Calculated properties

[DFT-LDA] A15 Mo₃Ge, V_Mo[0], periodic cell with 32 atoms: mean outward relaxation of the nearest neighbours around the defect = -0.041 angstrom, greatest distance moved by any host atom = 0.112 angstrom